MACE-MPA-0 (machine-learned potential) run on Ag2Sb2SeS5 in Cm, No. 8 finished: largest normal-mode wavenumber at the simulation cell's Brillouin-zone center = 433.2 1/cm
r2SCAN meta-GGA run on Hg4Se3Te in R3m, No. 160, -2.4% isotropic strain within the (11-20) plane finished: average volume per atom = 30.3 Å^3/atom
r2SCAN+D3(BJ) run on Ta2O5 in Cmmm, No. 65 finished: lowest zone-centre optic mode frequency (negative when imaginary) = -30.89 1/cm, average high-frequency dielectric constant = 4.878, static refractive index n(0) averaged over directions = 2.209; vs experimental value: Ta2O5 (phase not stated): electronic permittivity = 4.84 (from refractive index squared), refractive index = 2.24 (single crystal, at 514.5 nm)
SCAN run on ZnRu2W in Fm-3m, No. 225, 10 GPa finished: computed VBM–CBM gap = 0.00 eV
r2SCANh+SOC run on HgAg2SiTe4 in Pmn21, No. 31 finished: average volume per atom = 31.3 Å^3/atom
PET-OMAD-S (machine-learned potential) run on Ga2PAs in P21/m, No. 11 (remark: without LO-TO splitting) finished: highest-frequency Γ mode without LO–TO splitting = 362 1/cm
HSE06 hybrid DFT run on Sr2CsSbO in P4/mmm, No. 123 finished: computed direct gap Eg,dir = 0.413 eV, reciprocal of the direction-averaged inverse hole effective mass = 0.230 m₀
DFT (PBEsol) run on WTaSi2C4 in P3m1, No. 156 finished: lowest zone-centre optic mode frequency (negative when imaginary) = 72.56 1/cm